DFT results

compound & symmetry & method & mean Bader charge on palladium atoms [e] & mean Bader charge on platinum atoms [e] & mean Bader charge on selenium atoms [e] \\
\hline
Pd₁₄PtSe & Amm2 & r2SCAN & 0.01 & -0.22 & 0.06 \\